CdMn4P4S (space group I4/mmm) was studied in MACE-MPA-0 (machine-learned potential), where its energy of formation equals -0.04 eV per atom. Within DFT-PBE, Fe3NiSi8 (space group Pmmm) is found to have an energy of formation of -0.24 eV per atom. Within MACE-MPA-0 (machine-learned potential), Mo4GaSe8 (space group F-43m) is found to have an energy of formation of -0.60 eV per atom. Sc3In2Al3N8 (space group C2/m) (ordered C2/m structure with 67% unlike-atom pairs) was studied in DFT-PBEsol, where its energy of formation equals -1.12 eV per atom. Within vdW-DF-C09, ScBN2 (space group Amm2) (remark: doubtful: it includes the strain energy of another functional's geometry) is found to have an energy of formation of -1.49 eV per atom. Within DFT-r2SCAN, LuNbO4 (space group I41/amd) (remark: doubtful: it includes the strain energy of another functional's geometry) is found to have an energy of formation of -3.22 eV per atom. CdZnGe4O10 (space group Amm2) was studied in MACE-MPA-0 (machine-learned potential), where its energy of formation equals -1.61 eV per atom. A nanosheet of MgCuClBr3 was studied in SevenNet-0 (machine-learned potential), where its energy of formation equals -1.07 eV per atom. CuSnP2 (space group I-42d) was studied in DFT-PBEsol, where its energy of formation equals -0.03 eV per atom. Within PET-OMat-S (machine-learned potential), TiGeSi (space group F222) is found to have an energy of formation of -0.46 eV per atom. Cu2MgHfO4 (space group P-3m1) was studied in MACE-MPA-0 (machine-learned potential), where its energy of formation equals -1.94 eV per atom. Within DFT-PBE, Nb3Ni20C6 (space group Fm-3m) is found to have an energy of formation of 0.04 eV per atom. Within SevenNet-l3i5 (machine-learned potential), GaAl3O6 (space group Cm) is found to have an energy of formation of -2.72 eV per atom. Within DFT (LDA), YPt2AlP (space group P4/nmm) (remark: doubtful: it includes the strain energy of another functional's geometry) is found to have an energy of formation of -1.06 eV per atom. MnFe2Sn (space group P4/mmm) was studied in rVV10 (remark: doubtful: it includes the strain energy of another functional's geometry), where its energy of formation equals 0.18 eV per atom. Within MACE-MPA-0 (machine-learned potential), PbCdSeTe (space group R3m) is found to have an energy of formation of -0.44 eV per atom. Si2CO2 (space group I-4m2) was studied in r2SCAN+rVV10, where its energy of formation equals -1.76 eV per atom. Within rev-vdW-DF2, Al2B3N4P (space group Cm) is found to have an energy of formation of -0.79 eV per atom. Within SevenNet-0 (machine-learned potential), Hf2ZrNbO8 (space group P-42m) is found to have an energy of formation of -3.16 eV per atom. Within DFT-PBEsol, rhombohedral BiAlO3 is found to have an energy of formation of -2.21 eV per atom. Within PBE+U, Na6Ti2VF18 (space group P-3m1) is found to have an energy of formation of -3.35 eV per atom. Within DFT-r2SCAN, Ti2SiGeO8 (space group Imm2) is found to have an energy of formation of -2.81 eV per atom. Within PET-OMAD-S (machine-learned potential), HfN (space group P63/mmc) is found to have an energy of formation of -1.91 eV per atom. Experimentally, HfN (Fm-3m) has a formation enthalpy of -371 kJ/mol. Within PBE+D3(BJ), InB3N2P2 (space group Cm) is found to have an energy of formation of -0.13 eV per atom. Within DFT-PBE, TbFe4Sb12 (space group Im-3) is found to have an energy of formation of -0.17 eV per atom. Within DFT-PBE, fluorite-type GeO2 (remark: doubtful: it includes the strain energy of another functional's geometry) is found to have an energy of formation of -0.90 eV per atom. Experimentally, GeO2 (phase not stated) has a formation enthalpy of -580 kJ/mol (298 K). Within vdW-DF-cx, CSi9 (space group I-4m2) (remark: doubtful: it includes the strain energy of another functional's geometry) is found to have an energy of formation of 0.16 eV per atom. A nanosheet of BiSbSe3 was studied in DFT-PBEsol, where its energy of formation equals -0.29 eV per atom. Within rev-vdW-DF2, orthorhombic GeSe is found to have an energy of formation of -0.25 eV per atom. When it is measured, the formation enthalpy is -50.3 kJ/mol (298.15 K, fluorine combustion calorimetry). Within DFT-PBE, Ba3NBi (space group P63/mmc) is found to have an energy of formation of -0.78 eV per atom. Within LAK, VO2(R) (remark: doubtful: it includes the strain energy of another functional's geometry) is found to have an energy of formation of -2.74 eV per atom. When it is measured, the formation enthalpy is -713 kJ/mol, or -2.46 eV/atom (tetragonal). Mn3Co3Ga2N2 (space group Pmmm) was studied in MACE-MPA-0 (machine-learned potential), where its energy of formation equals -0.32 eV per atom.